Computed values

According to r2SCAN+rVV10, the lithium thallium silver telluride LiTl2AgTe2 in Ibam, no. 72 has a mean Bader basin volume (Li) of 3.9 Å³, a mean Bader basin volume (Tl) of 32.5 Å³, a mean Bader basin volume (Ag) of 21.0 Å³ and a mean Bader basin volume (Te) of 40.4 Å³.